Calculated properties

With r2SCAN, we obtain for monoclinic Al$_5$Ag$_3$ [Cm] (+1% biaxial strain parallel to (001)) a longest distance from Ag to its first shell of neighbours of 2.952 Å and a strain normal to the (001) plane of -0.913 %.
Calculations on monoclinic In$_3$NiAg$_4$ [P2/m] (+3% biaxial strain parallel to (100)) with r2SCAN yield a longest distance from Ag to its first shell of neighbours of 3.931 Å.
With r2SCAN, we obtain for Ag2Cu4Pt [Imm2] a longest distance from Ag to its first shell of neighbours of 2.944 Å.
Calculations on orthorhombic Sn$_3$Cu$_6$AgNi$_2$ [Imm2] with r2SCAN yield a longest distance from Ag to its first shell of neighbours of 2.795 Å.
Calculations on triclinic Al$_4$Ag$_5$ [P$\bar{1}$] with r2SCAN yield a longest distance from Ag to its first shell of neighbours of 2.980 Å.
With r2SCAN, we obtain for orthorhombic CuAgIr$_4$ [Amm2] (-1.2% uniaxial strain parallel to [010]) a longest distance from Ag to its first shell of neighbours of 2.789 Å and a mean transverse strain of 0.330 %.
With r2SCAN, we obtain for orthorhombic Ag$_2$PbGeO$_4$ [I222] (pressurized to 12 GPa) a longest distance from Ag to its first shell of neighbours of 2.252 Å and a change in volume of -9.775 %.
With r2SCAN, we obtain for orthorhombic silver metasilicate (Ag$_2$SiO$_3$) [P2$_1$2$_1$2$_1$] (+1.6% uniaxial strain parallel to [010]) a longest distance from Ag to its first shell of neighbours of 2.920 Å and a mean transverse strain of -0.689 %.
Calculations on orthorhombic CoAg$_4$ [Ibam] with PBEsol yield a longest distance from Ag to its first shell of neighbours of 3.290 Å.
Calculations on monoclinic CdAg$_2$GeSe$_3$Te [Cm] (-0.5% uniaxial strain parallel to [100]) with HSE06 yield a longest distance from Ag to its first shell of neighbours of 2.775 Å and a mean transverse strain of 0.178 %.
With r2SCAN, we obtain for monoclinic CuAg$_9$ [C2/m] (+1% uniaxial strain parallel to [001]) a longest distance from Ag to its first shell of neighbours of 3.060 Å and a mean transverse strain of -0.376 %.
Calculations on orthorhombic Ag$_2$Cu$_3$Ru$_4$ [Imm2] (pressurized to 8 GPa) with r2SCAN yield a longest distance from Ag to its first shell of neighbours of 2.798 Å and a change in volume of -3.537 %.
Calculations on orthorhombic CuAg$_2$Li$_3$ [Amm2] (-2% biaxial strain parallel to (001)) with r2SCAN yield a longest distance from Ag to its first shell of neighbours of 2.899 Å and a strain normal to the (001) plane of 2.197 %.
With r2SCAN, we obtain for orthorhombic Ru$_4$AgIr$_2$ [Imm2] (pressurized to 2 GPa) a longest distance from Ag to its first shell of neighbours of 2.838 Å and a change in volume of -0.721 %.
With HSE06, we obtain for monoclinic Ag$_6$RbCsTe$_4$ [C2/m] (-0.8% uniaxial strain parallel to [001]) a longest distance from Ag to its first shell of neighbours of 3.085 Å and a mean transverse strain of 0.355 %.
Calculations on orthorhombic Al$_6$AgCoRu$_2$ [Amm2] (pressurized to 10 GPa) with r2SCAN yield a longest distance from Ag to its first shell of neighbours of 3.054 Å and a change in volume of -5.259 %.
With r2SCAN, we obtain for orthorhombic AlInScAg [Pmmm] (-1.5% uniaxial strain parallel to [010]) a longest distance from Ag to its first shell of neighbours of 3.032 Å and a mean transverse strain of 0.464 %.
With PBEsol, we obtain for AgAu2Pb [Cmc21] (-0.75% biaxial strain in the (100) plane) a longest distance from Ag to its first shell of neighbours of 3.373 Å and a strain normal to the (100) plane of 1.730 %.
With PBEsol, we obtain for monoclinic AgCuGeS$_3$ [Cm] (-1.5% biaxial strain parallel to (001)) a longest distance from Ag to its first shell of neighbours of 2.499 Å and a strain normal to the (001) plane of 1.780 %.
Calculations on orthorhombic AgAuLa$_2$Mg$_4$ [Amm2] (+3.6% biaxial strain parallel to (010)) with r2SCAN yield a longest distance from Ag to its first shell of neighbours of 3.247 Å and a strain normal to the (010) plane of -4.597 %.
Calculations on monoclinic Ag$_4$Ge$_2$S$_4$TeSe [Cm] (-1% biaxial strain parallel to (001)) with r2SCAN yield a longest distance from Ag to its first shell of neighbours of 2.801 Å and a strain normal to the (001) plane of 0.997 %.
Calculations on monoclinic silver tetrachloroaurate (AgAuCl$_4$) [C2/m] (+3% uniaxial strain parallel to [001]) with HSE06+D3 yield a longest distance from Ag to its first shell of neighbours of 2.698 Å and a mean transverse strain of -0.816 %.
With r2SCAN, we obtain for monoclinic Ag$_3$Cl$_5$ [C2/m] (+2% uniaxial strain parallel to [010]) a longest distance from Ag to its first shell of neighbours of 2.580 Å and a mean transverse strain of -0.210 %.
With r2SCAN, we obtain for monoclinic Ni$_3$AgSb$_2$Bi [Cm] (+1.5% uniaxial strain parallel to [001]) a longest distance from Ag to its first shell of neighbours of 3.369 Å and a mean transverse strain of -0.550 %.
With r2SCAN, we obtain for monoclinic Sn$_4$Cu$_3$Ag$_9$ [Pm] (-3% biaxial strain parallel to (010)) a longest distance from Ag to its first shell of neighbours of 3.066 Å and a strain normal to the (010) plane of 3.361 %.
With PBEsol, we obtain for monoclinic Sn$_2$AgAu$_8$ [C2/m] (-1.5% uniaxial strain parallel to [100]) a longest distance from Ag to its first shell of neighbours of 2.929 Å and a mean transverse strain of 0.605 %.
Calculations on monoclinic Pb$_3$Ag$_7$ [C2/m] (pressurized to 2.5 GPa) with r2SCAN yield a longest distance from Ag to its first shell of neighbours of 3.234 Å and a change in volume of -3.208 %.
Calculations on triclinic CdAgCuGeSe$_2$Te$_2$ [P1] (-1% uniaxial strain parallel to [010]) with r2SCAN yield a longest distance from Ag to its first shell of neighbours of 2.768 Å and a mean transverse strain of 0.420 %.
Calculations on silver (Ag) (+1.5% biaxial strain parallel to (111)) with r2SCAN yield a longest distance from Ag to its first shell of neighbours of 2.946 Å.
Calculations on orthorhombic Ag$_3$CuLaSi$_2$ [Amm2] with r2SCAN yield a longest distance from Ag to its first shell of neighbours of 3.012 Å.
Calculations on orthorhombic silver antimony sulfide (AgSbS$_2$) [Pnma] (-0.5% biaxial strain parallel to (010)) with HSE06 yield a longest distance from Ag to its first shell of neighbours of 2.606 Å and a strain normal to the (010) plane of 0.311 %.
With HSE06, we obtain for monoclinic Au$_2$AgCsSe$_2$ [C2/m] (-1.6% biaxial strain parallel to (001)) a longest distance from Ag to its first shell of neighbours of 2.536 Å and a strain normal to the (001) plane of 2.688 %.